Simulation summary

| formula | space group | case | functional | adsorption energy of atomic hydrogen on a surface anion [eV] |
|---|---|---|---|---|
| MgMn8Si10O30 | P1, No. 1 | (0 0 1) face | r²SCAN+U | -1.07 |
| CoO2 | C2/m | (10-1) surface | r²SCAN+U | -2.60 |
| monoclinic sodium manganese dioxide | - | (1 0 -1) face | r²SCAN+U | 0.49 |
| AgVTeO6 | P-31c, No. 163 | (0001) face | r²SCAN+U | -1.30 |